Computed values

DFT (r2SCAN) gives Mg2ZnCdTe4 [Pm] (-1.2% biaxial strain in the (001) plane) a unit-cell parameter a of 7.330 angstrom, a lattice constant b of 4.457 angstrom, a unit-cell parameter c of 7.934 angstrom, a crystal density of 4.720 g/cm³, a mean NN distance of 2.719 angstrom and a shortest bond length from Cd to its first coordination sphere of 2.809 angstrom.